Calculated properties

According to rev-vdW-DF2, the band of the Hf-O stretch of O bonded to two Al and Hf (mixed with the skeletal bend at Al bonded to six O; Al-O stretch of O bonded to two Al and Hf; one mode per cell) at the reacting site before the step O-HfCl3* + H2O → O-HfCl2(OH)* + HCl (earlier: HfCl4 binds at O-H and loses Cl as HCl) on hydroxyl-terminated α-Al₂O₃(0001) (15.3 μ-OH/nm²) (A_cell = 1.4 nm²) (remark: such values missed their lab check in r2SCAN+rVV10) has an ω_harm of 736 cm^-1.
According to DFT (r2SCAN), an In vacancy near the interface of a-Al₂O₃ on In₂O₃(001) in the bixbyite (Ia-3) structure (depth into In₂O₃ (bixbyite) from interface 1: 3.7 Å) (remark: one site in one model; a metastable level in HSE06; the same calculation in HSE06 missed its lab check) has a charge-transition level (0/-1) above the valence band edge of bixbyite In₂O₃ of 1.33 eV, a charge-transition level (-1/-2) above the valence band edge of bixbyite In₂O₃ of 0.66 eV and a charge-transition level (-2/-3) above the valence band edge of bixbyite In₂O₃ of 1.13 eV.